First-principles data

formula, space group, system, functional, remark, energy of formation [eV]
La3MgBa3Se8, "R-3m, no. 166", "neutral Se vacancy (V_Se) (5-fold site), 30-atom cell, from the pure elements", PET-OMAD-S (machine-learned potential), -, 3.83
Al2Ga3As4Sb, "Cm, no. 8", "neutral Ga vacancy (V_Ga) (site 3 of 3), 30-atom cell, from the pure elements", HSE06, doubtful: it includes the strain energy of another functional's geometry, 3.25
SnPt6Mg, "P4/mmm, no. 123", "neutral Mg-on-Sn antisite defect (Mg_Sn), 32-atom cell, from the pure elements", LDA, doubtful: it includes the strain energy of another functional's geometry, -0.55
Nb2Ti2Ge7Si, "C2, no. 5", "neutral Nb vacancy (V_Nb) (next to 8 Ge and 2 Si), 24-atom cell, from the pure elements", optB86b-vdW, doubtful: it includes the strain energy of another functional's geometry, 2.44
LiB6C, "Amm2, no. 38", "neutral B vacancy (V_B) (site 3 of 5), 64-atom cell, from the pure elements", PBEsol, -, 4.99
CaCu6Al6, C2/m, "neutral Al-on-Cu antisite (site 1 of 2), 26-atom cell, from the pure elements", r2SCAN+D3(BJ)-ATM, -, 0.00
Pt3VSe8, "P2/m, no. 10", "neutral Se-on-Pt antisite defect (Se_Pt) (site 2 of 3), 24-atom cell, from the pure elements", rVV10, -, 1.67
TiFe6Sn6, P6/mmm, "neutral Fe vacancy, 39-atom cell, from the pure elements", r2SCAN, not the ground state, 0.57
Hf4C3Sb, "P63/mmc, no. 194", "neutral C vacancy (V_C) (site 1 of 2), 48-atom cell, from the pure elements", PET-OMAD-S (machine-learned potential), -, 1.89
Zn4S3Te, Cm, "neutral Te vacancy (site 1 of 2), 32-atom cell, from the pure elements", PBEsol, -, 2.54
Zn2Hg3MgS6, "Cm, no. 8", "neutral S vacancy (V_S) (next to 3 Hg and 1 Zn), 36-atom cell, from the pure elements", PBEsol, -, 1.59
SnSiGe2, "P1, no. 1", "neutral Si-on-Ge antisite defect (Si_Ge) (site 6 of 8), 32-atom cell, from the pure elements", SCAN, doubtful: it includes the strain energy of another functional's geometry, 0.12